Al(C2H5)3 adsorbed at Al/Ni-terminated NiAl(110) with 3.0 nm⁻² of pre-adsorbed Me-amd, 1.64 nm² cell, Me-amd: N,N'-dimethylacetamidinate / rev-vdW-DF2 / d_Al–C of the adsorbed species 1.98 Å / C–C bond distance in the adsorbate 1.54 Å